Crystal & Space group & System & Theory & Remark & Result & lab value \\
\hline
Al₃Fe₈(101̄1) surface & R3̄m, no. 166 & 10.3 Å thick layer & r²SCAN & doubtful: it includes the strain energy of another functional's geometry & surface energy σ 2.33 J m-2 & - \\
Sn₂Mg₅ & Ibam, no. 72 & - & GGA-PBEsol & - & volume 23.0 Å^3/atom & - \\
CuAgSrGe₂ & I4̄m2, no. 119 & Al dopant on a Ge site, 10% Al doping & r²SCAN & - & density of states N(E) averaged over approximately E_F ± 0.4 eV 0.327 states/eV per atom & - \\
A15 AuNb₃ & - & Sc dopant on an Au site, site fraction 1/8 & HSE & - & substitution energy E_sub 0.65 eV & - \\
rutile vanadium dioxide(110) surface & - & 12.8 Å thick layer & rMS-RPBEl & - & work function Φ 5.36 eV & VO2 (P21/c): work function 4.81 eV \\
KDP-type H₆AsNO₄ & - & W dopant on an As site, site fraction 1/4 & DFT-LDA & doubtful: the cell's symmetry or starting geometry may have kept it from a lower structure & highest spin magnetic moment among all atomic sites 0.001 μ_B & - \\
NbTa₁₁(010) surface & Cmmm, no. 65 & 7.0 Å thick layer & optPBE-vdW & - & work function Φ 4.93 eV & - \\
BiAl₂SbO₈ & Cmmm, no. 65 & - & HSE & - & calculated bandgap 2.10 eV & - \\
hafnium lead carbide (Hf₂PbC) & P6₃/mmc, no. 194 & (112̄0) facet, 8.3 Å thick layer & HSE12s & - & density of states N(E) averaged over approximately E_F ± 0.2 eV 0.385 states/eV per atom & - \\
Sn₃NiPd₂La₃ & P31m, no. 157 & Ga dopant on a Sn site, site fraction 1/9 & HSE & - & substitution energy E_sub 0.33 eV & - \\
β-manganese pyrovanadate & - & - & r²SCAN & - & magnetization M 0.91 μB/atom & - \\
zirconium silicon sulfide (ZrSiS) & P4/nmm, no. 129 & As dopant on a Si site, site fraction 1/8 & SCAN & doubtful: it includes the strain energy of another functional's geometry & substitution energy E_sub 0.09 eV & - \\
scandium oxyfluoride (ScOF) & P4₁2₁2, no. 92 & P dopant on an O site, site fraction 1/16 & MACE-MPA-0 (machine-learned potential) & - & substitution energy E_sub 7.09 eV & - \\
PtRu₆(100) surface & C2/m, no. 12 & 13.3 Å thick layer & GGA-PBEsol & - & average distance from each atom to its closest neighbor 2.596 Å; extent of the slab's atomic coordinates along the surface normal 12.45 Å; shortest interatomic distance d_min 2.531 Å & - \\
TiNi & Pnma, no. 62 & - & PET-OMat-S (machine-learned potential) & - & E_f -0.41 eV per atom & TiNi (phase not stated): formation enthalpy -67.8 kJ/mol \\
ZnMg₂CaN & P4/mmm, no. 123 & - & r²SCAN & - & density of states N(E) averaged over approximately E_F ± 0.4 eV 0.429 states/eV per atom & - \\
Ga₃Zn₄Ba₂Ge & C222, no. 21 & Al dopant on a Ga site (5-fold site), site fraction 1/9 & GGA-PBEsol & - & substitution energy E_sub 0.39 eV & - \\
Hg₃ZnCd₄Se₄Te₄ & Cm, no. 8 & - & GGA-PBEsol & - & volume 30.6 Å^3/atom & - \\
In7AlSb8 & P1 & neutral Sb vacancy (site 3 of 8), 32-atom cell, from the pure elements & r2SCAN+D4 & doubtful & defect formation enthalpy ΔH_f 2.35 eV & - \\
Hg₂Cd₂S₃Te & Pm, no. 6 & Ga dopant on a Hg site (next to 3 S and 1 Te), site fraction 1/8 & HSE & - & calculated widest gap in the density of states around E_F 0.371 eV; calculated E_LUMO − E_HOMO 0.000 eV & - \\
MgZrSn & P4/nmm & - & GGA-PBEsol & - & calculated bandgap 0.00 eV & - \\
Hf2Ta2TeSe & Imma & - & r2SCAN+D3(BJ) & - & E_f -0.69 eV per atom & - \\
anti-bixbyite zinc nitride & - & Cd dopant on a Zn site, site fraction 1/24 & r²SCAN & - & substitution energy E_sub 1.11 eV & - \\
MgCdZn3Te5 & R3m & (11-20) surface, 4.4 Å film & AM05 & - & electron affinity (EA) 2.81 eV & - \\